Computed values

Task: estimate the HSE06 with r2SCAN's spin-orbit shift result for the 2D heterostructure BiITe/GeBi2Te4.
Answer: computed band gap E_g of the top layer 1.17 eV

Task: estimate the HSE06 with r2SCAN's spin-orbit shift result for the 2D heterostructure HfSe3/GeBi2Te4.
Answer: computed band gap E_g of the top layer 1.05 eV

Q: What does HSE06 with r2SCAN's spin-orbit shift give for the 2D heterostructure ZrSe3/Bi2Te2S?
A: The computed band gap E_g of the top layer is 1.22 eV.